First-principles data

GGA-PBEsol gives orthorhombic CrCuF4 (Cmmm, no. 65) an E_form of -2.05 eV/atom.
GGA-PBE gives a neutral H interstitial (H_i) in triclinic ordered Ge0.75Si0.25 (P-1, no. 2) (calculated in a cell of 32 atoms) (remark: doubtful) a net μ_spin per cell of 0.333 μ_B and a largest local spin magnetic moment μ_spin of 0.050 μ_B.
HSE06@PBE gives orthorhombic BaN8OSi6 (Imm2, no. 44) a calculated largest spacing between adjacent energy levels near the Fermi level of 5.631 eV and a calculated E_LUMO − E_HOMO of 5.631 eV.
RPBE gives the (100) surface of YNi2B2C (I4/mmm) (7.0 Å film) an electron work function of 3.92 eV.
PBE+D3 predicts that a 2D form of monoclinic silicon disulfide (SiS2) (P21/c, no. 14) (1L nanosheet) has a directionally averaged hole effective mass (harmonic mean) of 1.461 m_0.
WC gives the (001) AlBMo MAB phase surface (6.2 Å thick film) (remark: doubtful: it includes the strain energy of another functional's geometry) a γ_surf of 3.10 J/m².
GGA-PBE gives the (100) MnP-type nickel monosilicide surface (Pnma, no. 62) (7.6 Å thick film) a γ_surf of 2.25 J/m².
GGA-PBEsol gives a neutral N interstitial (N_i) in fluorite-type cobalt disilicide (calculated in a cell of 24 atoms) a maximum host-atom displacement of 0.338 Å.
PBE+D3(BJ) predicts that a Se atom occupying an I lattice site (SeI) (next to 2 I) in triclinic Cl8I3Sb (P-1, no. 2) (8.33% Se-doped) has a net μ_spin per cell of 1 μ_B and a largest local spin magnetic moment μ_spin of 0.174 μ_B.
EAM (force field) predicts that the (10-10) D019 Co3Mo surface (4.4 Å thick film) has a γ_surf of 1.92 J/m².
GGA-PBEsol predicts that hexagonal N2TaV (P-6m2, no. 187) (remark: doubtful: the average over energy may be far from the value at the Fermi level itself, and can even change the other way) has a DOS within ~0.4 eV of EF of 0.161 states/eV per atom.
GGA-PBEsol gives a Co atom occupying a Ni lattice site (CoNi) in hexagonal NiPd (P-6m2, no. 187) (1/18 substitution) a ΔE_sub of -0.04 eV.